DFT results

When Ba₂Pd₆Bi intermetallic (C2/m, #12) is calculated with r2SCAN meta-GGA, the absorption of a small sphere in water (400 to 700 nm) is 21 μm²/μm³ and the absorption of a small sphere in water (700 to 1350 nm) is 7.1 μm²/μm³.
We ran r2SCAN meta-GGA on MoPd₅Ag₂ intermetallic (I4/mmm, #139) and found that its energy of formation is -0.05 eV/atom.
We ran r2SCAN meta-GGA on the cerium rhenium nitride Ce₃ReN₆ (Cmc2₁, #36) and found that its electrons per atom (filled shells, N 2p) is 3.8 and its band centre from the Fermi level (filled shells, N 2p) is -3.65 eV.
We ran r2SCAN+U on CsPuAs₂O₈ (P3̄, #147) and found that its sizes of spin moments (with spin-orbit coupling, Pu) is 2.62 μB and its net spin moment (with spin-orbit coupling) is 2.85 μB per formula unit.
We ran r2SCAN meta-GGA on CaLaGaAl intermetallic (F4̄3m, #216) and found that its volume is 26.2 Å³/atom.
When TiMnRu2 (P4/mmm) is calculated with r2SCAN meta-GGA, the plasma frequency is 4.66 eV, the rms Fermi velocity is 4.98 ×10⁵ m/s, the resistivity times mean free path is 12.4 ×10⁻¹⁶ Ω m², the lowest plasma frequency is 4.61 eV, the highest plasma frequency is 4.76 eV and the resistivity times mean free path along best axis is 11.8 ×10⁻¹⁶ Ω m².
We ran HSE06 hybrid DFT on Zr₂Se₂S (Immm, #71) and found that its computed band gap is 0.00 eV.
When K₂SBr₆ (Fm3̄m, #225) is calculated with r2SCAN+rVV10, the field gradient Vzz (K) is 0.00 ×10²¹ V/m², the field gradient Vzz (S) is 0.00 ×10²¹ V/m², the field gradient Vzz (Br) is 52.3 ×10²¹ V/m², the field gradient's asymmetry (Br) is 0.00, the quadrupole coupling size (Br) is 391 MHz and the highest NQR line (Br) is 195 MHz.
When PdTeO4 (C2/c) is calculated with r2SCAN meta-GGA, the mean electron mass is 1.60 m_e.
When Ni₄Cu₂Zn₃ intermetallic (C2/m, #12) is calculated with r2SCAN meta-GGA, the electrons per atom (filled shells, Ni 3d) is 9.0, the band centre from the Fermi level (filled shells, Ni 3d) is -1.56 eV, the electrons per atom (filled shells, Cu 3d) is 9.8, the band centre from the Fermi level (filled shells, Cu 3d) is -3.17 eV, the electrons per atom (filled shells, Zn 3d) is 10 and the band centre from the Fermi level (filled shells, Zn 3d) is -7.52 eV.
When Sr5Zn4In (P4/mmm) is calculated with r2SCAN meta-GGA, the resistivity times mean free path along worst axis is 22.3 ×10⁻¹⁶ Ω m².
When LaRhAgSn₂ intermetallic (P4/nmm, #129) is calculated with r2SCAN meta-GGA, the plasma frequency is 4.44 eV, the rms Fermi velocity is 6.21 ×10⁵ m/s, the resistivity times mean free path is 16.2 ×10⁻¹⁶ Ω m², the lowest plasma frequency is 3.31 eV, the highest plasma frequency is 4.90 eV and the resistivity times mean free path along best axis is 13.4 ×10⁻¹⁶ Ω m².
We ran r2SCAN + spin-orbit coupling on C₁₂H₁₂ClCuN₄O₄S₄ (P1̄, #2) and found that its valence spin splitting is 0.00 meV, its valence spin splitting coefficient α is 0.00 eV Å, its conduction spin splitting is 0.00 meV and its conduction spin splitting coefficient α is 0.00 eV Å.
When TiMn2Al5 (I4/mmm) is calculated with r2SCAN meta-GGA, the quadrupole coupling size (Mn) is 30.2 MHz and the highest NQR line (Mn) is 9.06 MHz.
When Mg₆In₂Ga intermetallic (C2/m, #12) is calculated with r2SCAN meta-GGA, the states at the Fermi level is 0.39 per eV per atom.
When MoAl2 (Cmcm) is calculated with r2SCAN meta-GGA, the mean interband ε2 from 800 to 2500 nm is 17.
We ran r2SCAN+rVV10 on C₁₂H₁₀Br₂N₂Zn (P1̄, #2) and found that its elastic constant (C44) is 5.4 GPa, its elastic constant (C55) is 5.7 GPa, its elastic constant (C66) is 5.9 GPa, its elastic constant (C14) is 0.5 GPa, its elastic constant (C15) is 0.8 GPa and its elastic constant (C16) is -1.2 GPa.
When the thallium magnesium rhodium fluoride Tl₂MgRh₃F₁₂ (R3̄m, #166) is calculated with r2SCAN meta-GGA, the site moments (Rh) is 0.25 μB.
We ran r2SCAN meta-GGA on ZrTi intermetallic (Pmc2₁, #26) and found that its resistivity times mean free path along worst axis is 50.9 ×10⁻¹⁶ Ω m².
When the strontium lead chloride Sr₃PbCl₈ (I4/mmm, #139) is calculated with r2SCAN+rVV10, the electron density of states mass is 2.9 m_e, the effective density of conduction states at 300 K is 1.2e+20 per cm³, the distance to the next conduction band is 0.27 eV, the hole mass is 1.7 m_e, the hole density of states mass is 2.7 m_e and the effective density of valence states at 300 K is 1.1e+20 per cm³.
When the strontium nickel phosphide SrNi₂P₃ (P2₁/c, #14) is calculated with r2SCAN meta-GGA, the volume is 18.8 Å³/atom.
When the potassium samarium yttrium oxide K₂SmYO₄ (P2/m, #10) is calculated with r2SCAN meta-GGA, the distance to the next valence band is 0.00 eV.
When Ti₆IrAu intermetallic (Pm3̄, #200) is calculated with r2SCAN meta-GGA, the wavelength (dip in reflectance) is 410 nm and the reflectance (dip in reflectance) is 43 %.
We ran r2SCAN meta-GGA on the barium gold gallium antimonide Ba₂Au₄Ga₃Sb (P4̄m2, #115) and found that its mean Bader basin volume (Ba) is 25.8 Å³, its mean Bader basin volume (Au) is 27.1 Å³, its mean Bader basin volume (Ga) is 17.7 Å³ and its mean Bader basin volume (Sb) is 26.2 Å³.
When the strontium indium phosphide Sr₃InP (C2/m, #12) is calculated with r2SCAN+rVV10, the elastic constant (C44) is 18.2 GPa, the elastic constant (C55) is 6.1 GPa, the elastic constant (C66) is 10.0 GPa, the elastic constant (C15) is -10.7 GPa, the elastic constant (C25) is 1.0 GPa and the elastic constant (C35) is -5.5 GPa.
We ran r2SCAN shifted to the HSE06 gap on the sodium iron titanium telluride NaFeTiTe₃ (P1̄, #2) and found that its refractive index at long wavelengths is 3.83, its electronic permittivity is 14.7, its refractive index at 589 nm is 3.54, its birefringence at long wavelengths is 1.359, its birefringence at 589 nm is 0.775 and its onset of direct absorption at 1 per μm is 0.74 eV.
When C₁₄H₁₁Br₂Cu₂N₅ (P1̄, #2) is calculated with r2SCAN+rVV10, the electrons per atom (filled shells, Cu 3d) is 9.8, the band centre from the valence band top (filled shells, Cu 3d) is -1.22 eV, the electrons per atom (filled shells, C 2p) is 2.4, the band centre from the valence band top (filled shells, C 2p) is -6.51 eV, the electrons per atom (filled shells, N 2p) is 3.4 and the band centre from the valence band top (filled shells, N 2p) is -5.88 eV.
When La8PtGe5 (I-4) is calculated with r2SCAN meta-GGA, the elastic constant (C16) is 2.9 GPa.
When orthorhombic silicon diphosphide (Pnma, #62) is calculated with r2SCAN+rVV10 shifted to the HSE06 gap, the refractive index at 589 nm (along a) is 3.31, the refractive index at 589 nm (along b) is 3.43 and the refractive index at 589 nm (along c) is 3.14.
When the rubidium potassium holmium fluoride Rb₂KHoF₆ (P2₁/c, #14) is calculated with r2SCAN meta-GGA, the electrons per atom (filled shells, Rb 4p) is 6.0, the band centre from the valence band top (filled shells, Rb 4p) is -6.73 eV, the electrons per atom (filled shells, K 3p) is 6.0, the band centre from the valence band top (filled shells, K 3p) is -8.90 eV, the electrons per atom (filled shells, Ho 5d) is 1.1 and the band centre from the valence band top (filled shells, Ho 5d) is -1.17 eV.
We ran r2SCAN+rVV10 on Sn₄Te₃Se (P2/c, #13) and found that its mean Bader charge (Sn) is 0.74 e, its mean Bader charge (Te) is -0.69 e and its mean Bader charge (Se) is -0.89 e.
When the cesium gold zirconium telluride Cs₂Au₂ZrTe₄ (C222, #21) is calculated with r2SCAN+rVV10, the gap slope with pressure is -71.5 meV/GPa, the computed gap slope with log volume is 1.90 eV, the computed least direct gap slope with log volume is 0.81 eV and the hydrostatic bulk modulus is 26.6 GPa.